First-principles data

gas-phase dissociation Rh(hfac)(CO)⁻ → Rh(CO) + hfac⁻, hfac: hexafluoroacetylacetonato | ωB97M-V//ωB97X-D3(BJ) (remark: not checked against measurements) | dissociation energy at 0 K 1.84 eV
the reaction TiF4* → TiF3* + F* on Si-terminated C54-TiSi2(111) precovered with 17.6 Ti per nm², 1.36 nm² cell | r2SCAN+rVV10//rev-vdW-DF2 (remark: the same calculation in rev-vdW-DF2 missed its lab check on clean surfaces' barriers; the saddle has no imaginary mode on a rigid slab; it binds differently on the clean surface) | energy of the transition state less that on the clean surface, both relative to the gas -4.70 eV
Ta substituting for Al at the Σ3 (112)[1-10] symmetric tilt grain boundary in CsCl-type RuAl, areal solute density 2.29 atoms/nm² | PBEsol + Landauer transport (remark: the same calculation in r2SCAN missed its lab check on pure metals' clean boundaries; may not be converged) | specific resistance added to the clean boundary's 0.086 fΩ m² | specific resistance 0.708 fΩ m² | mean electron reflection probability 49.2 % | Landauer conductance per area 0.6945 ×10¹⁵ S/m²
gas-phase dissociative electron attachment e⁻ + Ru(EtCp)(CO)2 → Ru(EtCp)(CO)⁻ + CO | PBE0-D3(BJ)//ωB97X-D3(BJ) (remark: not checked against measurements) | thermochemical threshold energy at 0 K 1.26 eV
tetragonal germanium oxide, molybdenum atom occupying a germanium lattice site, most favourable atomic arrangement for each defect charge | DD-r2SCAN (remark: not checked against measurements) | transition level above valence band (+1/0) 2.90 eV | pressure coefficient of the transition level's height above the valence band (+1/0) 9 meV/GPa | pressure coefficient of the transition level's depth below the conduction band (+1/0) 43 meV/GPa
a-InGaZnO4, H atom (of a hydroxyl; nearest O at 0.993 and 1.71 Å; its O has Zn at 1.97 Å (which has 4 O), Zn at 2.10 Å (5 O), In at 2.18 Å (6 O)) at interstitial H (charge -1; as a hydroxyl; nearest metals Zn at 2.4 Å, Zn at 2.5 Å, Zn at 2.6 Å, In at 2.6 Å and Ga at 2.8 Å) | LAK on r2SCAN geometries (remark: such values missed their lab check, which had only other elements; a learned potential made the glass; it may ionize in a larger cell; metals trap two of the electrons, and in HSE06 such forms are almost never as stable as charge +1) | quadrupole coupling C_Q of ²H 0.205 MHz | field-gradient asymmetry η 0.02
methylated amorphous SiO2 with 2.8 × 10¹⁴ Si-CH3/cm² and 1.4 × 10¹⁴ OH/cm² (SiOCH model), bis(ethylbenzene)molybdenum adsorbed, A = 1.45 nm² per cell | transition-state theory on rev-vdW-DF2//r2SCAN+rVV10 (remark: not checked against measurements; one patch of a glass that a learned potential made; the slab may have a lower form) | Arrhenius activation energy of molecular desorption (250 °C) 0.67 eV | log10 of the rate constant of molecular desorption in s⁻¹ (150 °C) 10.3 | log10 of the rate constant of molecular desorption in s⁻¹ (250 °C) 11.8 | log10 of the rate constant of molecular desorption in s⁻¹ (350 °C) 12.8
H2O2-mediated Ge–O bond scission in the SiGe model cluster GeH2(SiH3)-OH in water without cleavage of the etchant's O–O bond, 3 additional explicit H₂O, etchant at 1 mol L⁻¹, associative reaction path | ωB97M-V/SMD//B3LYP-D4 (remark: this method missed its lab check) | Gibbs energy barrier at 25 °C (largest rise from the reactants or any minimum reached first) 93.6 kJ/mol | log10 of the Eyring rate per bond in s⁻¹ (25 °C, 1 mol/L of etchant) -3.6 | log10 of the second-order Eyring rate constant per bond in L mol⁻¹ s⁻¹ (25 °C, dilute limit) -3.6
CH2OH dissociation into CH2 and OH on the Al-terminated (110) surface of γ-TiAl | optB88-vdW//rev-vdW-DF2 (remark: not checked against measurements) | reaction energy (each species adsorbed separately) -1.83 eV
OH/H-terminated Si(100)-(2×1) (one of each per dimer, all OH on the same side of the dimer row), surface O atom (bonded to H and Si, and to Zr of the adsorbate; donating an H bond to N; level with the adsorbate-free surface's top heavy atom) beside intact adsorbed Zr(NMe2)4, adsorbed at a surface density of 0.85 × 10¹⁴ per cm² | r2SCAN+rVV10 (remark: at best metastable, as a reacted form is lower) | bond length O-H 1.00 Å | bond length O-Si 1.68 Å | bond length O-Zr (to the adsorbate) 2.43 Å | hydrogen-bond length from H to its acceptor (donated to N) 1.87 Å
cyclo[CCCH(O)CHCHCH]* → cyclo[CCCCH(O)CHCH]* + H* on Mo(321) | rev-vdW-DF2 | C-H distance in the transition state (breaking bond) 1.55 Å | magnitude of the transition state's imaginary frequency (rigid slab) 1157 cm-1 | net Bader charge on the adsorbate in the transition state -2.60 e | zero-point correction to the forward barrier -0.19 eV
Ti(NH3)F4(ads) → Ti(NH2)F4(ads) + H(ads) on TiN(100) with mixed N/Ti termination | RPBE//rev-vdW-DF2 (remark: this method puts whole depositions too far uphill) | reaction energy (each species adsorbed separately) 0.54 eV
the aqueous conversion of [Bi(C2H3N3)(H2O)7]³⁺ (square antiprismatic, singlet, ligand bound by 1 ring N, protonated at ring N) to [Bi(C2H3N3)(H2O)6]³⁺ (pentagonal bipyramidal, singlet, ligand bound by 1 ring N, protonated at ring N), balanced by liquid water; ligand, in any protonation state: 1,2,4-triazole | r2SCAN-D4/SMD//B3LYP-D4 with no outer waters (remark: not checked against measurements) | standard Gibbs energy change at 25 °C 18.3 kJ/mol
gas-phase reaction Ge2H6 + NH3 → GeH2(GeH3)(NH2) + H2 | transition-state theory on r2SCAN-D4//PBE0-D3(BJ) (remark: not checked against measurements; the barrier from the reactants' complex may be much higher) | log10 of the rate per molecule in s⁻¹ under 100 Pa of the co-reactant (200 °C) -17.7 | log10 of the rate per molecule in s⁻¹ under 100 Pa of the co-reactant (300 °C) -14.0 | log10 of the rate per molecule in s⁻¹ under 100 Pa of the co-reactant (400 °C) -11.4
vacuum-separated ZrO2 (010) slab containing 6 cation planes and constructed from the antipolar orthorhombic structure (space group Pbca), hkl in the 10.1 × 5.3 × 5.1 Å cell setting, NH-for-O substitution at 2 per 51 Å² on each face | r2SCAN+rVV10 (remark: not checked against measurements) | mean bond length of O bound to 3 cations (at the surface) 2.12 Å | mean Bader charge of O bound to 3 cations (at the surface) -1.34 e | mean bond length of O bound to 4 cations (at the surface) 2.21 Å | mean Bader charge of O bound to 4 cations (at the surface) -1.36 e
ZnO (zinc monoxide), interstitial manganese atom | DD-RSH-CAM (remark: a lower state may be missing; less sure for a partly filled d or f shell; the host's gap may be too wide; this method missed its lab check) | transition level above valence band (+3/+2) 0.90 eV | transition level below conduction band (+3/+2) 3.04 eV
beta-Si3N4 [P63/m], interstitial O, charge -1, spin 1/2, about Cs symmetry, nucleus: Si with 4 N at 1.74 Å, 3.06 Å from the atom with the most spin | PBEsol on HSE06 geometries (remark: this charge is never the stable one) | net spin on the atom (in its Voronoi cell) 0.000 electrons
transformation of Si(OH)3(OAl(OH)2(H2O)) into P(O)(OH)2(OAl(OH)2(H2O)) by aqueous H3PO4 with Si(OH)4 as the by-product, non-ionized species at 1 mol·L⁻¹ in pure water, solvent not modeled explicitly | LC-ωPBE-D3(BJ)/SMD//B3LYP-D4 (remark: checked against only a few measurements) | Gibbs energy of reaction at 25 °C -22.6 kJ/mol
isolated Pd⁰–Sn⁰ atom pair, ΔE = E_pair − ΣE_atom, lowest electronic state identified | scalar-relativistic Hartree-Fock (remark: not checked against measurements) | interaction energy (1.4 Å apart) 46.60 eV | interaction energy (1.5 Å apart) 29.76 eV | interaction energy (1.6 Å apart) 18.76 eV | interaction energy (1.8 Å apart) 6.986 eV | interaction energy (2 Å apart) 2.116 eV | interaction energy (2.2 Å apart) 0.210 eV
gas-phase dissociative ionization e⁻ + MoCpCl → MoCp + Cl⁺ + 2 e⁻ | ωB97M-V//ωB97X-D3(BJ) (remark: not checked against measurements) | thermochemical threshold energy at 0 K 18.29 eV
Al [Fm-3m], F-N pair (F off-centre on a vacant Al site and interstitial N), 108-site supercell, 3.16 Å apart, sharing no host neighbours, F beside 3 Al, N beside 3 Al | RPBE on rescaled r2SCAN geometries (remark: not checked against measurements; takes r2SCAN's k-mesh correction, which is too large for this functional; may include binding to the vacancy beside F; the interaction reaches far, so further shells and periodic images may matter) | binding energy (positive if they attract) -0.508 eV
H-capped (2×2) InP(001), reaction InCl(g) → InCl* (adsorption of a growth species), one H on each dimer, 1.39 nm² cell | HSE06-D3(BJ)//r2SCAN+rVV10 (remark: not checked against measurements) | adsorption energy (negative if bound) -1.20 eV
MgO (magnesium monoxide), interstitial hydrogen atom, charge 0, spin 1/2, about Td symmetry, nucleus: Mg with 1 H at 1.87 Å and 6 O at 2.08 to 2.19 Å, 1.87 Å from the atom with the most spin, mean of 4 alike | PBEsol on HSE06 geometries (remark: this charge is never the stable one) | quadrupole coupling eQVzz/h of ²⁵Mg -1.41 MHz | net spin on the atom (in its Voronoi cell) 0.002 electrons
C penetration into Ru(10-10), 1.4 C atoms per nm², from the lowest-energy adsorption site to the lowest-energy subsurface site at depth ≤ 2.15 Å | RPBE + harmonic transition-state theory on rescaled rev-vdW-DF2 geometries and vibrations (remark: a lower route may have been missed) | log10 of the rate constant in s⁻¹ (200 °C) 3.4 | log10 of the rate constant in s⁻¹ (300 °C) 5.0 | log10 of the rate constant in s⁻¹ (400 °C) 6.2